Computed values

Sn2TlBr5 (102) surface (space group I4/mcm), top layer Sn, then Br, from the bulk band edges by r²SCAN+rVV10 → IP 6.23 eV
tetragonal La-1111 (113) surface, top layer Fe2As1.5 (out of Fe2As2), then La and, on the other side, top layer 0.5 As (out of Fe2As2), then La by DFT (r2SCAN) → average surface energy of the two slab faces 1.12 J/m², unoccupied surface-state position below the conduction band edge 0.16 eV, average tensile surface stress (τ11 + τ22)/2 0.3 N/m
Sm2(CN2)3 (space group C2/m), (110) surface, ending in CN2 over Sm, from the bulk band edges by hybrid DFT (HSE06) (remark: 4f levels left out) → CBM depth below vacuum 2.78 eV
alpha-quartz silica (space group P3221), Mg(Si)-Cu(i) complex by PBE0 (remark: Mg_Si–Cu_i(+1) can rearrange into a lower defect; Mg_Si–Cu_i can rearrange into a lower defect; the host may rearrange around Mg_Si(0)) → binding energy of the complex (isolated defects minus complex) for Mg(Si)^0 + Cu(i)^+ -> (Mg(Si)–Cu(i))^+ 2.93 eV
ordered Mg0.5Cd0.5O (space group R3m), point defect Pm(Cd) by hybrid DFT (HSE06) (remark: 4f levels left out) → (+/0) donor level above the valence band 2.11 eV, (+/0) donor level below the conduction band 0.06 eV
PKU-5 (Al4B6O15), interstitial Al by r²SCAN with HSE06 band edges (remark: further charges may be stable) → (2-/3-) triple acceptor level above the valence band 7.20 eV, (2-/3-) triple acceptor level below the conduction band 0.56 eV
CNAS (NbAl3Ca3Si2O14), point defect V(Nb) by r²SCAN with HSE06 band edges → (3+/2+) triple donor level above the valence band 0.65 eV, (3+/2+) triple donor level below the conduction band 4.94 eV, (2+/0) transition level above the valence band 1.28 eV, (2+/0) transition level below the conduction band 4.31 eV, (0/-) acceptor level above the valence band 1.91 eV, (0/-) acceptor level below the conduction band 3.68 eV
ordered Ga0.125Al0.875N (001) surface (space group Cm), top layer Al2N2, then Al2N2 and Al2N2, from the bulk band edges by hybrid DFT (HSE06) → IP 6.64 eV
Sc4Ba3O9 (01-12) surface (space group R-3m), top layer a half-occupied layer of BaO, then O by DFT (r2SCAN) → unoccupied surface-state position below the conduction band edge 0.31 eV, mean of the two principal surface stresses (tension positive) 1.2 N/m
gallium phosphide, antimony hopping between interstitial positions, zinc-blende, charge state +1 by RPA+ on r²SCAN's orbitals → ΔEm for three-dimensional migration 1.17 eV
lanthanum aluminate (space group R-3c), titanium hopping between interstitial positions, rhombohedral, charge state +4 by DFT (r2SCAN) (remark: In r2SCAN a form with the displaced host atom further from the guest, or the host further rearranged, lies up to 0.3 eV below the lowest compact form) → ΔEm for 3D migration 2.42 eV
rock-salt MgSe (space group Fm-3m), F on Se's site by DD-RSH-CAM → (+/0) donor level above the valence band 3.08 eV, (+/0) donor level below the conduction band 0.01 eV
dolomite (calcium magnesium carbonate), point defect V(O) by r²SCAN with HSE06 band edges → (2+/+) double donor level above the valence band 2.27 eV, (2+/+) double donor level below the conduction band 4.94 eV, (+/0) donor level above the valence band 2.72 eV, (+/0) donor level below the conduction band 4.50 eV, (0/-) acceptor level above the valence band 5.86 eV, (0/-) acceptor level below the conduction band 1.35 eV
D019 MoRh3 (space group P63/mmc), (0001) surface, ending in MoRh3 over MoRh3 by DFT (r2SCAN) → mean of the two principal surface stresses (tension positive) 3.5 N/m
Au2InAlTe4 (space group I-4), (102) surface, ending in Au2InAlTe3 over Te, from the bulk band edges by hybrid DFT (HSE06) → CBM depth below vacuum 4.63 eV
Ti3Pb2O8 (space group C2/m), point defect Bi(Pb), in the growth environment that most promotes this defect by r²SCAN+rVV10 with HSE06 band edges (remark: further charges may be stable) → ΔHf (EF = E_VBM + Eg/2) -0.16 eV